Simulation summary

P63/mmc Ti3Al(10-10) on Pm-3m RuAl(100) by r2SCAN+rVV10 → work of separation (WoS) 6.68 J m-2, shortest distance across the interface 2.41 Å, contact potential difference -0.824 eV
Nb3Au(100) [Pm-3n]/MgGeP2(001) [I-42d] junction by r2SCAN+rVV10 (remark: this method failed a lab check: work of separation) → work of separation (WoS) 3.18 J m-2
Ta2N(0001) [P-31m]/Ta2C(0001) [P-3m1] junction, lattice match 2 by r2SCAN+rVV10 → work of separation (WoS) 6.46 J m-2, shortest distance across the interface 3.00 Å, contact potential difference -0.169 eV
AlInAs2(100) [P-4m2] [zincblende (110)] on top of OsSb2(010) [Pnnm] by r2SCAN+rVV10 with HSE06 band edges → hole barrier from AlInAs2 into OsSb2 0.109 eV, electron barrier from OsSb2 into AlInAs2 0.623 eV